Sc2GeO5 (C2/c), gap: HSE06, wavelength: 365, pitch: 164, height: 372 by Meep, on r2SCAN with the gap of HSE06 → flat-lens zone efficiency at λ = 365 nm 61.5 %
YBiCr₂O₈ (F222) by r2SCAN+U → theoretical E_gap 0.17 eV
ThOTe (P4/nmm), temperature: 600, bands: hse06, doping: 20 by Boltzmann transport in two models of scattering (r2SCAN's bands fitted to HSE06's, with spin-orbit coupling) → two-signed Seebeck coefficient at 600 K -23 uV/K
SrRh₂P₂ (I4/mmm) by r2SCAN → density ρ 6.40 g/cm³, signed distance to the hull of all other phases (positive above) 50 meV per atom, cohesive energy 4.94 eV atom⁻¹, Fermi-level density of states 0.56 per eV per atom
thortveitite-type In₂Si₂O₇ by PBE0, of the electrons alone, at long wavelengths → birefringence 0.073, refr. index 1.761
Al₄TiO₈ (C2/m), element: O, site: O4 by the Bethe-Salpeter equation for an X-ray absorption spectrum (on r2SCAN's bands) (remark: at one of O's 4 sites) → X-ray absorption cross section at the first maximum of the oxygen K edge from the Bethe–Salpeter equation 1.26 Mb
Sr₃P₂ (I4̄2d) by HSE06 → theoretical E_gap 0.62 eV
Y₃TiN₄ (0 1 0) (Cmmm) by r2SCAN → E_surf 1.09 J/m2
Si₂BP (I4̄2d) by r2SCAN's bands fitted to HSE06's (with spin-orbit coupling) → electronic band gap used (HSE06 hybrid functional, spin-orbit effects included) 0.92 eV
BaZnCl4 (I41/a) by HSE06 → theoretical E_gap 6.18 eV
Sc₂Fe₃Si (P6₃/mmc) by phonons alone in PBEsol, with the spins held in order, at 300 K → phonon-limited electron mean free path at 300 K 5.4 nm, resistivity due to electron-phonon scattering at 300 K 66.49 micro-ohm cm
VFeAs₂ (Pmc2₁) by r2SCAN, from the optical spectrum → intraband plasma frequency 1.07 eV